{"formula": "Sr3ScNiO6", "sg": "R-3c, #167", "xc": "PBE+U", "magnetic moment [Bohr magnetons per atom]": 0.09}